Computed values

| Crystal | Space group | System | Theory | Remark | Result | experiment |
|---|---|---|---|---|---|---|
| InP (indium monophosphide) | - | - | PET-OMat-S+D3(BJ) (machine-learned potential) | - | shear modulus (Hill average) 30.04 GPa; Young's modulus (Hill average) 77.91 GPa; elastic constant C11 88.98 GPa; elastic constant C12 51.31 GPa; elastic constant C44 41.08 GPa; Poisson's ratio (Hill average) 0.297 | shear modulus 34 GPa, Young's modulus 86 GPa, C11 101.1 GPa (zincblende, 300 K), C12 57.6 GPa (single crystal, 298 K), C44 46 GPa (single crystal, 298 K), Poisson's ratio 0.36 |
| In4Ga3AlN8 | P-4 | - | PET-MAD-S 1.6 (machine-learned potential) | - | shear modulus (Hill average) 79.98 GPa; Young's modulus (Hill average) 206.4 GPa; elastic constant C11 226.8 GPa; elastic constant C12 131.9 GPa; elastic constant C13 134.1 GPa; elastic constant C33 222.9 GPa | - |
| ordered Cd0.5Zn0.5SnO3 | R3 | - | SevenNet-0 (machine-learned potential) | - | shear modulus (Hill average) 34.01 GPa; Young's modulus (Hill average) 93.96 GPa; elastic constant C11 239.3 GPa; elastic constant C12 129.5 GPa; elastic constant C13 84.68 GPa; elastic constant C33 158.5 GPa | - |
| MgBe2As2 | P-3m1 | on the lattice of MgBe2P2 | LDA | - | shear modulus (Hill average) 61.71 GPa; Young's modulus (Hill average) 159.5 GPa; elastic constant C11 241.5 GPa; elastic constant C12 82.76 GPa; elastic constant C13 67.52 GPa; elastic constant C33 232.7 GPa | - |
| ordered WGe0.25Si1.75 | Amm2 | - | MACE-MPA-0 (machine-learned potential) | - | shear modulus (Hill average) 191.4 GPa; Young's modulus (Hill average) 471.9 GPa; Poisson's ratio (Hill average) 0.232; longitudinal speed of sound in a polycrystal 7.358 km/s; transverse speed of sound in a polycrystal 4.345 km/s; elastic Debye temperature 598.8 K | - |
| InAlAsBi | Pmm2 | lattice parameters set to InAlAsSb values | PET-OMat-S (machine-learned potential) | - | shear modulus (Hill average) 21.65 GPa; Young's modulus (Hill average) 57.40 GPa; Poisson's ratio (Hill average) 0.326; longitudinal speed of sound in a polycrystal 3.751 km/s; transverse speed of sound in a polycrystal 1.907 km/s; elastic Debye temperature 205.5 K | - |
| SrAl2ZrO6 (strontium aluminum zirconium oxide) | P4/mmm | - | rigid-ion Morse (force field) | - | shear modulus (Hill average) 86.72 GPa; Young's modulus (Hill average) 228.2 GPa; elastic constant C11 263.5 GPa; elastic constant C12 212.3 GPa; elastic constant C13 142.0 GPa; elastic constant C33 336.2 GPa | - |
| alpha-manganous sulfide | Fm-3m | - | PET-OMat-S (machine-learned potential) | not the ground state | shear modulus (Hill average) 51.69 GPa; Young's modulus (Hill average) 121.5 GPa; elastic constant C11 149.4 GPa; elastic constant C12 18.93 GPa; elastic constant C44 44.21 GPa; Poisson's ratio (Hill average) 0.175 | C11 143 GPa (NaCl structure), C12 74 GPa (NaCl structure), C44 52 GPa (NaCl structure) |
| vacancy-ordered double perovskite cesium hexaiodoplatinate(IV) | - | - | PBE | - | shear modulus (Hill average) 3.80 GPa; Young's modulus (Hill average) 9.66 GPa; elastic constant C11 10.71 GPa; elastic constant C12 5.26 GPa; elastic constant C44 4.74 GPa | - |
| CaCNi3 | Pm-3m | - | MACE-MPA-0 (machine-learned potential) | - | shear modulus (Hill average) 40.62 GPa; Young's modulus (Hill average) 111.6 GPa; elastic constant C11 240.0 GPa; elastic constant C12 101.5 GPa; elastic constant C44 27.99 GPa; Poisson's ratio (Hill average) 0.374 | - |
| CSi9 | Imm2 | - | PET-OMAD-S (machine-learned potential) | - | shear modulus (Hill average) 59.67 GPa; Young's modulus (Hill average) 149.1 GPa; Poisson's ratio (Hill average) 0.250; Vickers hardness (empirical estimate) 9.010 GPa; longitudinal speed of sound in a polycrystal 8.472 km/s; transverse speed of sound in a polycrystal 4.893 km/s | - |
| WO2 (tungsten(IV) oxide) | P6_3/mmc | - | PBE+D3(BJ) | - | shear modulus (Hill average) 61.25 GPa; Young's modulus (Hill average) 154.9 GPa; elastic constant C11 526.2 GPa; elastic constant C12 174.2 GPa; elastic constant C13 10.15 GPa | - |